| Crystal | Symmetry | Functional | net magnetization [μB per atom] |
|---|---|---|---|
| Cu3O2(BO3) | No. 14 | DFT-r2SCAN | 0.00 |